At the r2SCAN+rVV10 level, Ba2ZnInN in P21/m shows a mean Bader basin volume (Ba) of 29.6 Å³, a mean Bader basin volume (Zn) of 23.0 Å³, a mean Bader basin volume (In) of 44.2 Å³ and a mean Bader basin volume (N) of 18.4 Å³. According to DFT-r2SCAN, Mg5In4Bi in P4/mmm has a mean Bader basin volume (Mg) of 8.5 Å³, a mean Bader basin volume (In) of 38.1 Å³ and a mean Bader basin volume (Bi) of 42.7 Å³. At the DFT-r2SCAN level, Y6GaAl5 in No. 65 shows a reflectance (450 nm) of 60 %, a reflectance (550 nm) of 62 %, a reflectance (633 nm) of 62 % and a reflectance (650 nm) of 62 %. According to DFT-r2SCAN, SrAuScSe3 in Pnma has a mean Bader charge (Sr) of 1.52 e, a mean Bader charge (Au) of -0.18 e, a mean Bader charge (Sc) of 1.81 e and a mean Bader charge (Se) of -1.05 e. At the r2SCAN+rVV10 level, K2Pu2Br7 in No. 65 shows a volume of 35.3 Å³ per atom. According to r2SCAN+rVV10, K2Y4Sn2S11 in P4/ncc has a volume of 27.2 Å³ per atom. According to r2SCAN+U, SrCr2(P2O7)2 in No. 2 has an elastic constant (C11) of 167 GPa, an elastic constant (C12) of 54.4 GPa, an elastic constant (C13) of 53.6 GPa, an elastic constant (C22) of 197 GPa, an elastic constant (C23) of 55.6 GPa and an elastic constant (C33) of 128 GPa. At the DFT-r2SCAN level, CuAuGa2Se4 in No. 82 shows an electron mass (in the ab plane) of 0.052 m_e and an electron mass (along c) of 0.041 m_e. According to DFT-r2SCAN, Ag2Pd2RhO6 in No. 12 has a largest spin moment within a sphere of 0.22 μB. According to DFT-r2SCAN, BiScO3 in R3c has a mean electron mass of 0.67 electron masses. According to r2SCAN+U, MnInVF6 in No. 5 has an elastic constant (C46) of -3.6 GPa. According to DFT-r2SCAN, Zr3Fe in C2/m has a calculated band gap of 0.00 eV.